HSE06 run on hexagonal Ca5Mg [P-62m, No. 189], neutral Mg self-interstitial (Mg_i), Ca-rich environment, 36 atoms per supercell (remark: doubtful: it includes the strain energy of another functional's geometry) finished: formation energy E_f = 0.82 eV
r2SCAN+SOC run on VRh2Pt [Ama2], neutral Rh vacancy (next to 2 Pt, 6 Rh and 4 V), 32-atom cell, from the pure elements (remark: doubtful: it includes the strain energy of another functional's geometry) finished: formation energy E_f = 2.14 eV
HSE06 run on cubic Ba2ScTiO6 [Fm-3m, No. 225], neutral Ba vacancy (VBa), 30-atom supercell, referenced to the pure elements (remark: doubtful: it includes the strain energy of another functional's geometry) finished: formation energy E_f = 9.66 eV
PBEsol run on rhombohedral Ni3Sn4 [R-3m, No. 166], neutral Ni vacancy (VNi) (next to 2 Ni and 6 Sn), Sn-rich environment, 28 atoms per supercell finished: formation energy E_f = 0.49 eV
SevenNet-0 (machine-learned potential) run on monoclinic Ba3TaSn2O9 [P2/m, No. 10], neutral Ba vacancy (VBa) (site 1 of 2), 30-atom supercell, referenced to the pure elements finished: formation energy E_f = 3.85 eV
PBEsol run on Ti6Ge2Si [P31m], neutral Si vacancy, 54-atom cell, from the pure elements finished: formation energy E_f = 2.95 eV
r2SCAN+SOC run on tetragonal CaPt7Sb2P2 [I4/mmm, No. 139], neutral Sb-on-Pt antisite (SbPt) (6-fold site), 24-atom supercell, referenced to the pure elements (remark: doubtful: it includes the strain energy of another functional's geometry) finished: formation energy E_f = 2.10 eV
PBEsol run on tetragonal Y2CoNiB2N2 [P-4m2, No. 115], neutral Co-on-Ni antisite (CoNi), 32-atom supercell, referenced to the pure elements finished: formation energy E_f = -0.08 eV
OFR2 run on Ti6PtNiSi8 [Pm], neutral Ni-on-Si antisite (site 7 of 8), 32-atom cell, from the pure elements (remark: doubtful: it includes the strain energy of another functional's geometry) finished: formation energy E_f = -0.15 eV
WC run on hexagonal MnAuCu6 [P-6m2, No. 187], neutral Cu vacancy (VCu) (site 1 of 2), 24-atom supercell, referenced to the pure elements (remark: not the ground state; doubtful: it includes the strain energy of another functional's geometry) finished: formation energy E_f = 1.29 eV
r2SCAN run on trigonal InAl5As3Sb3 [P3m1, No. 156], neutral As vacancy (VAs) (next to 4 Al), 36-atom supercell, referenced to the pure elements finished: formation energy E_f = 4.20 eV
BEEF-vdW run on monoclinic In6PAs2Sb3 [Cm, No. 8], neutral As self-interstitial (As_i), 24-atom supercell, referenced to the pure elements (remark: doubtful: it includes the strain energy of another functional's geometry) finished: formation energy E_f = 2.34 eV
PET-OMat-S (machine-learned potential) run on wurtzite-stannite Cu2MnSiS4, neutral Mn vacancy (VMn), 32-atom supercell, referenced to the pure elements finished: formation energy E_f = 1.43 eV
r2SCAN+SOC run on orthorhombic ordered Hg0.75Zn0.25S0.5Se0.5 [Cmm2, No. 35], neutral S vacancy (VS), 32-atom supercell, referenced to the pure elements (remark: doubtful: it includes the strain energy of another functional's geometry) finished: formation energy E_f = 1.80 eV
OFR2 run on MgCu2In [P63/mmc], neutral Mg-on-In antisite, 32-atom cell, from the pure elements (remark: doubtful: it includes the strain energy of another functional's geometry) finished: formation energy E_f = 0.22 eV
HSE06 run on hexagonal Nb2RhAl3 [P63/mmc, No. 194], neutral Rh vacancy (VRh), 36-atom supercell, referenced to the pure elements (remark: doubtful: it includes the strain energy of another functional's geometry) finished: formation energy E_f = 3.49 eV
PET-OMat-S (machine-learned potential) run on monoclinic Cs4HCl2Br [P2/m, No. 10], neutral Cl vacancy (VCl) (site 2 of 2), 32-atom supercell, referenced to the pure elements finished: formation energy E_f = 4.18 eV
PBEsol run on tetragonal silver bismuth tungstate [I-4, No. 82], neutral Li interstitial (Li_i), 24-atom supercell, referenced to the pure elements (remark: doubtful: the cell isn't fully relaxed) finished: formation energy E_f = -0.68 eV
mBEEF run on monoclinic Nb2RuSi2 [C2/m, No. 12], neutral Si vacancy (VSi), 30-atom supercell, referenced to the pure elements (remark: doubtful: it includes the strain energy of another functional's geometry) finished: formation energy E_f = 3.79 eV
MACE-MPA-0 (machine-learned potential) run on cubic Sc4Sn3 [I-43d, No. 220], neutral Sn vacancy (VSn), Sn-rich environment, 28 atoms per supercell finished: formation energy E_f = 2.63 eV
AM05 run on orthorhombic Hf2WIrO8 [Cmm2, No. 35], neutral Hf vacancy (VHf) (site 1 of 2), 24-atom supercell, referenced to the pure elements (remark: doubtful: it includes the strain energy of another functional's geometry) finished: formation energy E_f = 8.69 eV
PBEsol run on tetragonal RuCuCo2Al4 [I4/mmm, No. 139], neutral Cu-on-Ru antisite (CuRu), 32-atom supercell, referenced to the pure elements finished: formation energy E_f = 0.95 eV
PBEsol run on tetragonal NbRu3Co2Al4 [P4mm, No. 99], neutral Ru vacancy (VRu) (next to 8 Al, 1 Co and 5 Ru), 40-atom supercell, referenced to the pure elements (remark: doubtful) finished: formation energy E_f = 1.52 eV
HSE06 run on rhombohedral Cd3Sn3WO12 [R3, No. 146], neutral O vacancy (VO) (site 1 of 4), 38-atom supercell, referenced to the pure elements finished: formation energy E_f = 2.48 eV